{"compound": "H2 on F-precovered Mo(321) (10.8 F/nm²)", "system": "1.11 nm² cell", "method": "optB88-vdW//rev-vdW-DF2", "remark": "a rough estimate, and no saddle", "energy to press the molecule through the layer, relative to the gas [eV]": 0.39}
{"compound": "Al(CH3)3 adsorbed on Al/Ni-terminated NiAl(110) precovered with 8.5 CO per nm²", "system": "0.94 nm² cell", "method": "optB88-vdW//rev-vdW-DF2", "remark": "a rough estimate, and no saddle", "energy to press the molecule through the layer, relative to the gas [eV]": 1.03}